DFT results

When a C atom (in C8H8O2Ru; bonded to 2 H and 2 C; one of 2 alike) of the adsorbed product of the step Ru(chd)(CO)3 → Ru(chd)(CO)2* + CO (chd = 1,3-cyclohexadiene) on hydroxylated α-cristobalite SiO2(101) (single silanols, 4.9 OH/nm²) (θ = 0.61 nm⁻²) is calculated with HSE06 ΔSCF on r2SCAN+rVV10 geometries (remark: its lab check passed, but had no case like this; the product may have lower forms), the core-level C 1s binding energy (from the vacuum level of the adsorbate-free surface, calibrated to one measured line) is 290.03 eV. When a C atom (in C5H4; bonded to H and 2 C, and to Ru of the surface; C-C 1.47 to 1.48 Å, C-surface Ru 2.10 Å; one of 2 alike) of the adsorbed product of the step C5H5* → C5H4* + H* (earlier: Cp is adsorbed alone) on Ru(0001) (clean surface) (θ = 0.99 nm⁻²) is calculated with RPBE ΔSCF on r2SCAN+rVV10 geometries (remark: its lab check passed, but had no case like this; the product may have lower forms), the core-level C 1s binding energy (from the Fermi level, calibrated to one measured line) is 283.69 eV. We ran HSE06 ΔSCF on r2SCAN+rVV10 geometries on a C atom (bonded to 3 H and O) of intact adsorbed SiMe3(OMe) on amorphous HfO2 with 6.7 OH per nm² (coverage 0.84 per nm²) (remark: its lab check passed, but had no case like this; one small patch, and a learned potential made the glass) and found that its core-level C 1s binding energy (from the vacuum level of the adsorbate-free surface, calibrated to one measured line) is 291.22 eV.